- As hopping along Si⁰-Si³⁺-O at a Si(110)/SiO2 interface, model C (entry 9: Si-Si 2.34 Å, Si-O-Si 134°) with charge +1: hybrid DFT (HSE06) formation energy relative to the atom in crystalline Si and a host with the same charge 2.07 eV, energy change in the hop 0.820 eV, migration barrier 1.32 eV
- O hopping along C(for Si²⁺)-Ge(for Si³⁺)-O at a Si(001)/SiO2 interface, model B (entry 16: Si-Si 2.32 Å, Si-O-Si 138°) at -4.0% strain with charge +1: hybrid DFT (HSE06) formation energy relative to the atom in crystalline Si and a host with the same charge -0.0984 eV, energy change in the hop 5.05 eV
- B hopping along Si³⁺-O-C(for Si³⁺) at a Si(110)/SiO2 interface, model E (across 21: Si-O-Si 139°) with charge +1: hybrid DFT (HSE06) formation energy relative to the atom in crystalline Si and a host with the same charge 0.534 eV, energy change in the hop -2.07 eV
- Ga hopping along Si⁰-Si³⁺-O at a Si(110)/SiO2 interface, model E (entry 2: Si-Si 2.30 Å, Si-O-Si 121°) with charge +1: r²SCAN (CP2K, relaxed) formation energy relative to the atom in crystalline Si and a host with the same charge -0.18 eV, migration barrier 0.152 eV
- boron diffusing in charge state +1 via the 139° Si³⁺–O–Si³⁺ linkage at site 21 of Si(110)/SiO2 interface model E: HSE06 (CP2K, on a learned potential's structure) formation energy relative to the atom in crystalline Si and a host with the same charge 1.36 eV, energy change in the hop -0.113 eV
- Mg hopping along Si⁴⁺-O-Si⁴⁺ in amorphous SiO2, model A (across 22: Si-O-Si 136°) with charge +2: PET-MAD (a learned potential) formation energy relative to the atom in crystalline Si and a host with the same charge -1.64 eV, energy change in the hop 3.26 eV